[PBEsol on r2SCAN+rVV10 geometries] La in place of Hf at the 180° domain wall on (110) in polar orthorhombic (Pca21) Hf0.5Zr0.5O2, with the tetragonal pattern reversed and the polar layers in register, cations ordered in planes that alternate along c, charge -1, defect at (0.5, 0.5, 0) of the non-polar parent's cell, one defect per 74 Å² of wall, wall moving with oxygen crossing the cation plane (remark: not checked against measurements; depends on the cell's width): domain-wall propagation barrier in the absence of the defect, at equal wall area = 0.256 eV
[PBEsol on r2SCAN+rVV10 geometries] F in place of O at the 180° domain wall on (010) in polar orthorhombic (Pca21) Hf0.5Zr0.5O2, with the tetragonal pattern kept and the polar layers in register, cations ordered in planes that alternate along c, charge +1, defect at (0.25, 0.75, 0.25) of the non-polar parent's cell, 3-fold O site, one defect per 53 Å² of wall, wall moving with oxygen staying in its cation tetrahedron (remark: not checked against measurements): domain-wall propagation barrier in the absence of the defect, at equal wall area = 0.127 eV
[HSE06 on r2SCAN+rVV10 geometries] Al_Hf at the 180° domain wall on (010) in polar orthorhombic Hf0.5Zr0.5O2 (space group Pca2_1), cations ordered in alternating (001) layers, Pbca-type wall reversing the tetragonal pattern but keeping polar-layer registry, q = -1 defect on the (0, 0, 0) site of the paraelectric parent cell, one per 53 Å² of wall, switching path with O going through the cation plane (remark: not checked against measurements): domain-wall propagation barrier in the absence of the defect, at equal wall area = 0.849 eV
[r2SCAN+rVV10] Al_Zr at the 180° domain wall on (010) in polar orthorhombic ZrO2 (space group Pca2_1), no sign change of the tetragonal X_2⁻ mode, polar layers in register, net charge -1, defect at fractional position (0, 0, 0) of the nonpolar parent, wall area 54 Å² per defect, wall migration by the shift-inside path (O stays in its cation tetrahedron) (remark: not checked against measurements): domain-wall propagation barrier in the absence of the defect, at equal wall area = 0.096 eV
[HSE06 on r2SCAN+rVV10 geometries] Ta_Zr at the 180° domain wall on (010) in polar orthorhombic ZrO2 (space group Pca2_1), locally Pbca wall with tetragonal-mode reversal but no polar-layer shift, moving with O going through the metal plane, one q = +1 defect per 54 Å² of wall, located at (0, 0, 0) in the non-polar parent cell (remark: not checked against measurements): domain-wall propagation barrier in the absence of the defect, at equal wall area = 0.768 eV
[LDA on r2SCAN+rVV10 geometries] La in place of Hf paired with a vacancy of O at the 180° domain wall on (010) in polar orthorhombic (Pca21) HfO2, with the tetragonal pattern kept and the polar layers in register, charge +1, defect at (0, 0, 0) and (0.25, -0.25, -0.25) of the non-polar parent's cell, 3-fold O site, one defect per 53 Å² of wall, wall moving with oxygen staying in its cation tetrahedron (remark: not checked against measurements): domain-wall propagation barrier in the absence of the defect, at equal wall area = 0.191 eV
[LDA on r2SCAN+rVV10 geometries] O-bound H⁺ at the 180° (10-10) DW in wz-ZnO, IDB*-type inversion domain wall (zigzag), defect in the +1 charge state, areal defect density 1/101 Å⁻², flat-wall migration (remark: not checked against measurements): domain-wall propagation barrier in the absence of the defect, at equal wall area = 1.590 eV
[LDA on r2SCAN+rVV10 geometries] Gd_Hf at the 180° domain wall on (100) in polar orthorhombic Hf0.5Zr0.5O2 (space group Pca2_1), tetragonal pattern preserved, polar layers aligned, layered cation ordering alternating along c, charge state -1, defect at (0, 0, 0) in the nonpolar parent cell, one defect per 51 Å² of wall area, wall motion with O remaining inside its cation tetrahedron (remark: not checked against measurements; depends on the cell's width): domain-wall propagation barrier in the absence of the defect, at equal wall area = 0.293 eV